Calculated properties

AgHgPTe₄ (Pc) by PBEsol => bulk modulus B 40 GPa
In₂SnBi₂ (C2/m), (100) in-plane biaxial strain of -0.5% by r2SCAN => longest Sn–neighbour distance in the first coordination sphere 3.821 angstrom, perpendicular strain ε_⊥ along the (100) normal 0.521 %
NaClF₆ (R3̄) by vdW-DF3-opt1 => mean atomic volume 12.3 A^3/atom
In₂Ge₂ScGaSe₆ (C2) by LDA (remark: doubtful: it includes the strain energy of another functional's geometry) => E_f -0.56 eV/atom
L10 FePt by HISS (remark: without LO-TO splitting) => highest optical phonon frequency at Γ 229 cm^-1
Nb₂WSi₆ (C222), constrained to the V₂WSi₆ lattice by r2SCAN => average nearest-neighbor distance 2.482 angstrom, avg. NN distance at the Nb site (10 neighbors) 2.591 angstrom
Ga4Se3S (P63mc), +2.4% biaxial strain in the (0001) plane by DD-r2SCANH => calculated minimum vertical band gap 1.741 eV
L10 ZnPt by r2SCAN (remark: without LO-TO splitting) => highest optical phonon frequency at Γ 194 cm^-1
Zn5Se3Te2 (R3m) by Stillinger-Weber (force field) => mean atomic volume 25.1 A^3/atom
RhCu₂Al₃ (P4/mmm) by rSCAN => density of states N(E) averaged over approximately E_F ± 0.2 eV 0.331 states/eV per atom
RuPtNiSi₃ (R3m) by PBEsol => mean atomic volume 14.5 A^3/atom
TiWPtAl₃ (Amm2), under uniaxial strain of -3% in the [010] direction by PBEsol => mean atomic volume 14.8 A^3/atom